When LaAsO4 (lanthanum arsenate) [I41/amd, no. 141] is calculated with hybrid DFT (HSE06), the ΔEf is -2.5 eV atom⁻¹. In the lab, LaAsO4 (P21/c) shows a formation enthalpy of -2.6894 eV/atom (298 K).
We ran r2SCANh on MgInGaSnN4 [Pc] and found that its ΔEf is -0.4 eV atom⁻¹.
We ran r2SCAN+D4 on the (0001) surface of A7 P [R-3m] and found that its E_surf is 0.2 J m⁻².
When Ca2LaBiTe2 [P-3m1, no. 164] is calculated with hybrid DFT (HSE06), the calculated direct band gap is 1.30 eV.
When KNaZnIn2O5 [P3m1] is calculated with hybrid DFT (HSE06), the calculated Eg is 3.0 eV.
We ran DFT (r2SCAN) on the (21-3) surface of PbBi6O12 [P1] and found that its E_surf is 0.5 J m⁻².
When Rb2UWSb2O12 [C2/m] is calculated with DFT (r2SCAN), the ΔEf is -2.3 eV atom⁻¹.
We ran DFT (r2SCAN) on PtGe2O6 [P42/mnm, no. 136] (temperature: 300) and found that its κL along c at 300 K (r2SCAN-BTE) is 44.21 W m-1 K-1 and its r2SCAN isotope effect P = (κ_pure − κ_nat)/κ_nat on the lattice thermal conductivity at 300 K is 3.4 %.
When CuAuGaAlTe4 [I-4, no. 82] is calculated with hybrid DFT (HSE06), the calculated direct band gap is 1.25 eV.
We ran r2SCAN+rVV10 on the LaOsGe3(103) surface [I4mm, no. 107] and found that its E_surf is 1.5 J m⁻².
When TiCl2 (titanium dichloride) [P-3m1, no. 164] is calculated with optB86b-vdW, the ρ is 3.43 g/cm³, the energy relative to competing phases is 110 meV/atom and the N(EF) is 0.76 per eV per atom. Measurements on TiCl2 (P-3m1) find a density of 3.13 g/cm³ (298 K, printed as relative density).
We ran DFT (r2SCAN) on the (101) surface of CsAgF2 [P4/mmm] and found that its E_surf is 0.2 J m⁻².
When Ga4As3P [P-43m] is calculated with DFT (r2SCAN), the shear modulus of elasticity is 50 GPa and the Young's modulus is 123 GPa.
When Cs2Mg2(SO4)3 [P213, no. 198] is calculated with hybrid DFT (HSE06), the volume per atom is 14 Å³ per atom.
We ran r2SCAN+rVV10 on Sr3SnSe2S2 [Cm] and found that its ΔEf is -1.9 eV atom⁻¹.
We ran PBEsol, harmonic on Cs6O [Fd-3m] (remark: relaxed again to a volume 8% smaller than its try's) and found that its lowest zone-centre optic phonon wavenumber calculated with PBEsol (negative when imaginary) is -6 cm⁻¹, its highest Γ-point phonon frequency without LO-TO splitting (PBEsol) is 255 cm⁻¹ and its maximum phonon frequency (PBEsol) is 255 cm⁻¹.